First-principles data

* CrMn2Co in P4/mmm, (110) surface, 6.0 Å film: optPBE-vdW (remark: doubtful) magnetic moment per atom 1.15 μB per atom
* orthorhombic CaNi2O5 (100) surface in Pmmn, 5.4 Å film: HSE06 hybrid DFT magnetic moment per atom 0.25 μB per atom
* hexagonal EuHgPb in P63mc: HSE06 hybrid DFT magnetic moment per atom 2.34 μB per atom
* trigonal Ba3MnO6Sb2 (10-10) surface in P-3m1, 10.0 Å film: DFT (PBEsol) magnetic moment per atom 0.42 μB per atom